First-principles data

Ni₂Sn₂Sb in P1̄, point defect As(Sb), 1 in 6 by HISS => density of electronic states g(E) within roughly 0.4 eV on either side of the Fermi level 0.306 states/eV per atom
WAs2 in C2/m, Ir substituting for W, 1 in 12 by r²SCAN => density of electronic states g(E) within roughly 0.4 eV on either side of the Fermi level 0.350 states/eV per atom
Bi3S4 in R-3m, P substituting for S (3-fold site), 1 in 16 by r2SCAN+D3(BJ) => density of electronic states g(E) within roughly 0.4 eV on either side of the Fermi level 0.300 states/eV per atom
nickel monoaluminide (NiAl) in I4₁/amd by r²SCAN => density of electronic states g(E) within roughly 0.4 eV on either side of the Fermi level 0.261 states/eV per atom
Y₃IrNi₂Al₃ in P31m, point defect Ni(Y)×, 27-atom cell by HSE06 => density of electronic states g(E) within roughly 0.4 eV on either side of the Fermi level 0.481 states/eV per atom
Sc₉Ga₃O₂ in P3̄m1, point defect V(Sc)× (13-fold site), 28-atom cell by PBEsol => density of electronic states g(E) within roughly 0.4 eV on either side of the Fermi level 0.785 states/eV per atom
Ca₂RhPd in Fm3̄m, point defect Hᵢ×, 32-atom cell by r²SCAN => density of electronic states g(E) within roughly 0.4 eV on either side of the Fermi level 0.380 states/eV per atom
B20 nickel monosilicide, point defect Au(Si), 1 in 16 by PBEsol => density of electronic states g(E) within roughly 0.4 eV on either side of the Fermi level 0.337 states/eV per atom
ZrNb₂VN₄ in Pmm2, point defect Sb(Nb) (site 1 of 2), 25% Sb by PBEsol => density of electronic states g(E) within roughly 0.4 eV on either side of the Fermi level 0.339 states/eV per atom
Nb₃Te₄ in P6₃/m, point defect Br(Te) (6-fold site), 1 in 16 by HSE06 => density of electronic states g(E) within roughly 0.4 eV on either side of the Fermi level 0.277 states/eV per atom
La₄SnPTe₂ in P2/m, point defect Sn(La)× (next to 1 P, 2 Sn and 3 Te), 32-atom cell by SOGGA => density of electronic states g(E) within roughly 0.4 eV on either side of the Fermi level 0.361 states/eV per atom
Sc₂Ir₃Sn₂ in R3m, point defect V(Ir)× (site 3 of 3), 28-atom cell by HSE12s => density of electronic states g(E) within roughly 0.4 eV on either side of the Fermi level 0.287 states/eV per atom